Calculated properties

With PBE, we obtain for PtTl4 [Im-3m] a density of states within about 0.2 eV of the Fermi level of 0.661 states/eV per atom.
With LDA, we obtain for a two-dimensional crystal of VCl3 (+2.4% equibiaxial in-plane strain) a density of states within about 0.2 eV of the Fermi level of 0.867 states/eV per atom, a spin polarisation near the Fermi level of 100 % and a largest spin moment on one atom of 1.739 μB.